Simulation summary

Calculations on RuAcSi [P4/nmm] with DFT (r2SCAN) (remark: the magnetic order is undecided) yield a net moment of 0.03 μB/atom. Calculations on BaAcSb [I4/mmm] with r²SCAN+rVV10 yield an energy above competing phases of 75 meV/atom and a states at Fermi level of 0.82 per eV per atom.